DFT results

DFT-PBE run on ZnSe, -1.5% biaxial strain in the (001) plane (remark: doubtful) finished: average high-frequency dielectric constant = 7.382, mean long-wavelength refractive index = 2.717 [measured: unstrained ZnSe (F-43m): electronic permittivity 5.7, refractive index 2.66 (wavelength given as 500-600 nm)]